DFT results

[DFT-LDA] chalcopyrite AgGaS₂ (110) (I-42d, no. 122), 16.0 Å film: ionization potential (IP) = 6.1 eV
[r2SCAN meta-GGA] AgCuF6 (R-3), (10-10) surface, 4.5 Å film: ionization potential (IP) = 9.2 eV
[PBEsol+D3] GaAlPAs (11-20) (P3m1, no. 156), 7.8 Å film: ionization potential (IP) = 5.5 eV
[HSE06 hybrid DFT] InGa3N3As (Cm), (010) surface, 8.7 Å film: ionization potential (IP) = 5.3 eV